Computed values

Q: What does r2SCAN+rVV10 give for Cs3SrGe2Cl9 in P-3m1?
A: The mean atoms-in-molecules (AIM) basin volume for Cs is 39.5 Å3, the mean atoms-in-molecules (AIM) basin volume for Sr is 17.7 Å3, the mean atoms-in-molecules (AIM) basin volume for Ge is 15.6 Å3 and the mean atoms-in-molecules (AIM) basin volume for Cl is 33.1 Å3.

Q: What does r2SCAN give for LaMn2C2 in I4/mmm?
A: The mean atoms-in-molecules (AIM) basin volume for La is 20.4 Å3, the mean atoms-in-molecules (AIM) basin volume for Mn is 9.4 Å3 and the mean atoms-in-molecules (AIM) basin volume for C is 12.8 Å3.